[r²SCAN] shandite-type Co3Sn2S2: ΔE_f = -0.3 eV per atom
[r2SCAN+D4] PrPt in Pnma: ΔE_f = -1.2 eV per atom [experiment: PrPt (Cmcm): formation enthalpy -206.9 kJ/mol, or -1.072 eV/atom (298 K, high temperature calorimetry)]
[HSE06+D3] potassium red bronze (KMo3O9): ΔE_f = -1.9 eV per atom
[revPBE+D3] yellow indium monochloride: ΔE_f = -0.9 eV per atom [experiment: formation enthalpy -44.5 kcal/mol (298 K)]
[r2SCAN-L] UN in Fm-3m: ΔE_f = -1.5 eV per atom [experiment: formation enthalpy -69.5 kcal/mol, or -1.51 eV/atom (298 K)]
[HSE06+D3] Sm2O3 in C2/m: ΔE_f = -3.6 eV per atom [experiment: formation enthalpy -3.779 eV/atom (monoclinic, 298 K)]
[OFR2] Hf3Si2 in P4/mbm: ΔE_f = -0.8 eV per atom
[vdW-DF3-opt2] LuCoC2 in Amm2: ΔE_f = -0.4 eV per atom